Computed values

Calculations on the etch step (*O)2(*S)SiF + HCl(g) → (*O)(*S)SiClF + *OH (HCl breaking the Si-O back bond; S in place of one of the site's O neighbours) on OH-terminated α-cristobalite SiO2(101) (4.9 single silanols/nm²) (periodic surface cell, 1.63 nm² in area) with r²SCAN+rVV10 yield a qTS(O) of the reacting atom (Bader) of -1.53 e, a qTS(Si) of the reacting atom (Bader) of 3.16 e, a qTS(Cl) of the reacting atom (Bader) of -0.72 e and a qTS(H) of the reacting atom (Bader) of 0.64 e.

Calculations on the reaction [CHO2]* + Mo(CO)6 → [CHO2]Mo(CO)5* + CO at a full inhibitor layer of HCOOH (bound by HCOOH + NH2* → CHO2* + NH3; 4.3 per nm²) on NH2/NH-terminated amorphous Si3N4 (4.3 NH2/nm², 4.3 NH/nm²) (1.16 nm² of surface per supercell) with r²SCAN+rVV10 (remark: an unconfirmed saddle; one patch of a glass that a learned potential made; the slab has a lower form) yield a Bader atomic charge of the O atom taking part in the reaction, at the transition state of -1.23 e, a Bader atomic charge of the Mo atom taking part in the reaction, at the transition state of 1.46 e and a Bader atomic charge of the C atom taking part in the reaction, at the transition state of 1.14 e.

With r²SCAN+rVV10, we obtain for the reaction [C5H7O2]* + Mo(cht)(CO)3 → [C5H7O2]Mo(cht)(CO)2* + CO (Mo(cht)(CO)3 = tricarbonyl(cycloheptatriene)molybdenum) at a full inhibitor layer of acetylacetone (enol) (bound by Hacac → C5H7O2* + ½ H2; 3.3 per nm²) on Mo(110) (clean surface) (1.54 nm² of surface per supercell) (remark: an unconfirmed saddle) a Bader atomic charge of the O atom taking part in the reaction, at the transition state of -1.23 e, a Bader atomic charge of the Mo atom taking part in the reaction, at the transition state of 1.47 e and a Bader atomic charge of the C atom taking part in the reaction, at the transition state of 1.05 e.

With r²SCAN+rVV10, we obtain for the reaction Ru(tmm)(CO)3 → Ru(tmm)(CO)2* + CO (Ru(tmm)(CO)3 = tricarbonyl(trimethylenemethane)ruthenium) at a full inhibitor layer of 3-hexyne (bound by hexyne + H* → C6H11*; 2.7 per nm²), less one molecule per cell, on amorphous TiO2 with 4.1 OH per nm² (1.46 nm² cell) (remark: an unconfirmed saddle; one patch of a glass that a learned potential made) a Bader atomic charge of the O atom taking part in the reaction, at the transition state of -1.09 e, a Bader atomic charge of the Ru atom taking part in the reaction, at the transition state of 0.89 e and a Bader atomic charge of the C atom taking part in the reaction, at the transition state of 1.15 e.

Calculations on the reaction MoF6 → MoF5* + F* on adsorbate-free amorphous Al2O3 (1.11 nm² of surface per supercell) with r²SCAN+rVV10 (remark: one patch of a glass that a learned potential made) yield a Bader atomic charge of the O atom taking part in the reaction, at the transition state of -1.24 e, a Bader atomic charge of the Al atom taking part in the reaction, at the transition state of 2.59 e, a Bader atomic charge of the Mo atom taking part in the reaction, at the transition state of 3.15 e and a Bader atomic charge of the F atom taking part in the reaction, at the transition state of -0.85 e.

With r²SCAN+rVV10, we obtain for the reaction O-H* + O-Hf(NEtMe)3* → (O)2Hf(NEtMe)2* + HNEtMe (later ligand exchange; following O-H* + Hf(NEtMe)4 → O-Hf(NEtMe)3* + HNEtMe; the grafted Hf is bonded to two O and one OH of the surface) on hydroxylated monoclinic HfO2(001), with 7.6 bridging OH per nm² (1.06 nm² cell) a Bader atomic charge Q(O) of the reacting atom in the transition-state structure of -1.35 e, a Bader atomic charge Q(H) of the reacting atom in the transition-state structure of 0.59 e, a Bader atomic charge Q(Hf) of the reacting atom in the transition-state structure of 2.59 e and a Bader atomic charge Q(N) of the reacting atom in the transition-state structure of -1.25 e.

With r²SCAN+rVV10, we obtain for the reaction Ru(tmm)(CO)3 → Ru(tmm)(CO)2* + CO (Ru(tmm)(CO)3 = tricarbonyl(trimethylenemethane)ruthenium) at a full inhibitor layer of 3-hexyne (bound by hexyne + H* → C6H11*; 3.0 per nm²), less one molecule per cell, on hydroxylated m-ZrO2(-111), bridging OH coverage 4.5 nm⁻² (1.33 nm² of surface per supercell) (remark: an unconfirmed saddle; the reference layer relaxed to a lower form) a Bader atomic charge of the O atom taking part in the reaction, at the transition state of -1.28 e, a Bader atomic charge of the Ru atom taking part in the reaction, at the transition state of 0.88 e and a Bader atomic charge of the C atom taking part in the reaction, at the transition state of 1.14 e.

With r²SCAN+rVV10, we obtain for the reaction iPrOH → OiPr* + H* (by O-H scission; iPrOH = isopropanol) on Cu(111) (clean surface) (0.88 nm² of surface per supercell) a Bader atomic charge of the O atom taking part in the reaction, at the transition state of -1.08 e and a Bader atomic charge of the H atom taking part in the reaction, at the transition state of 0.11 e.

Calculations on the reaction O-H* + HfCl4 → O-HfCl3* + HCl at a full inhibitor layer of trimethoxy(propyl)silane (bound by Si(nPr)(OMe)3 + H* → SiC5H13O2* + CH4O; 1.6 per nm²) on amorphous Ta2O5 with 4.7 OH per 100 Å² of surface (1.27 nm² of surface per supercell) with r²SCAN+rVV10 (remark: one patch of a glass that a learned potential made; the slab has a lower form) yield a Bader atomic charge of the O atom taking part in the reaction, at the transition state of -1.26 e, a Bader atomic charge of the H atom taking part in the reaction, at the transition state of 0.50 e, a Bader atomic charge of the Hf atom taking part in the reaction, at the transition state of 2.53 e and a Bader atomic charge of the Cl atom taking part in the reaction, at the transition state of -0.60 e.

With r²SCAN+rVV10, we obtain for the reaction O-[C3H9Si]* + MoCl5 → O-MoCl4* + [C3H9Si]Cl at a full inhibitor layer of (dimethylamino)trimethylsilane (bound by SiMe3(NMe2) + H* → SiC3H9* + C2H7N; 2.7 per nm²), less one molecule per cell, on amorphous WO3 with 4.1 OH per nm² (a model of tungsten's native oxide) (1.46 nm² cell) (remark: an unconfirmed saddle; one patch of a glass that a learned potential made) a Bader atomic charge of the O atom taking part in the reaction, at the transition state of -1.14 e, a Bader atomic charge of the Si atom taking part in the reaction, at the transition state of 2.87 e, a Bader atomic charge of the Mo atom taking part in the reaction, at the transition state of 2.24 e and a Bader atomic charge of the Cl atom taking part in the reaction, at the transition state of -0.55 e.

Calculations on the reaction O-H* + MoOF4 → O-MoOF3* + HF on model ruthenium native oxide, disordered RuO2 on Ru(0001), OH density 3.8 per nm² (1.57 nm² of surface per supercell) with r²SCAN+rVV10 (remark: one patch of a glass that a learned potential made) yield a Bader atomic charge of the O atom taking part in the reaction, at the transition state of -1.04 e, a Bader atomic charge of the H atom taking part in the reaction, at the transition state of 0.69 e, a Bader atomic charge of the Mo atom taking part in the reaction, at the transition state of 2.89 e and a Bader atomic charge of the F atom taking part in the reaction, at the transition state of -0.74 e.